{"formula": "a free-standing (100) film of 8 cation layers cut from tetragonal (P42/nmc) HfO2", "case": "indexed on a 3.6 × 3.6 × 5.2 Å cell, with 3 × (O added as a peroxide) on each face per 37 Å² cell", "xc": "r²SCAN+rVV10", "remark": "not checked against measurements; it may have no barrier to the lower form; only metastable", "mean bond length of O bound to 3 cations (at the face with the lower vacuum level) [Å]": 2.06, "mean Bader charge of O bound to 3 cations (at the face with the lower vacuum level) [e]": -1.28, "mean bond length of peroxide O bound to 1 cation (at the face with the lower vacuum level) [Å]": 2.01, "mean Bader charge of peroxide O bound to 1 cation (at the face with the lower vacuum level) [e]": -0.55, "mean bond length of peroxide O bound to 2 cations (at the face with the lower vacuum level) [Å]": 2.19, "mean Bader charge of peroxide O bound to 2 cations (at the face with the lower vacuum level) [e]": -0.66}
{"formula": "substrate-free ZrO2 film 5 cation layers thick, cut parallel to the (101) plane of the tetragonal P42/nmc crystal", "case": "hkl for a 3.6 × 3.6 × 5.2 Å cell, 4 O_ads (peroxo) per 45 Å² cell per side", "xc": "r²SCAN+rVV10", "remark": "not checked against measurements", "mean bond length of O bound to 3 cations (at the face with the lower vacuum level) [Å]": 2.10, "mean Bader charge of O bound to 3 cations (at the face with the lower vacuum level) [e]": -1.29, "mean bond length of O bound to 4 cations (at the face with the lower vacuum level) [Å]": 2.18, "mean Bader charge of O bound to 4 cations (at the face with the lower vacuum level) [e]": -1.35, "mean bond length of peroxide O bound to 2 cations (at the face with the lower vacuum level) [Å]": 2.19, "mean Bader charge of peroxide O bound to 2 cations (at the face with the lower vacuum level) [e]": -0.65}